Simulation summary

YLuRu6C4 (P6/mmm) / SevenNet-l3i5 (machine-learned potential) / atomic volume 12.5 Å³ per atom